{"formula": "gas-phase dissociation Cr(CO)5(NCMe) → Cr(CO)4(NCMe) + CO", "case": "NCMe: acetonitrile", "xc": "r2SCAN-D4//ωB97X-D3(BJ)", "remark": "not checked against measurements", "energy required to break the bond at T = 0 K [eV]": 1.73}
{"formula": "*MoO₂Br₂ → *MoOBr₂ + *O on Mo(321) predosed with bromine to 6.3 atoms nm⁻²", "case": "periodic surface cell of 1.11 square nanometres", "xc": "harmonic transition-state theory on r2SCAN+rVV10//rev-vdW-DF2", "remark": "the same calculation in rev-vdW-DF2 missed its lab check on clean surfaces' barriers; the layer rearranges into a higher form than its reference, and a lower one may exist; may be too fast, as any rise to the separated fragments isn't counted", "log10 of the forward rate coefficient in s⁻¹ at 200 °C": 6.2, "log10 of the forward rate coefficient in s⁻¹ at 300 °C": 7.2, "log10 of the forward rate coefficient in s⁻¹ at 400 °C": 8.0, "log10 of the reactive sticking coefficient at 300 °C, neglecting site blocking by the layer": 0.0}